Computed values

(0 1 0)-oriented Ba2 Pd1 Pt1 surface (P2_1/m, no. 11), 6.9 Å film by HSE (remark: doubtful: the gap is so narrow that the bands may be crossed or inverted) => calculated bandgap energy 0.10 eV
Au3 In3 Sn1 (R-3, no. 148), tin-site germanium, 1 in 4 by BEEF-vdW => electronic density of states near the Fermi level (within about 0.4 eV) 0.387 states/eV per atom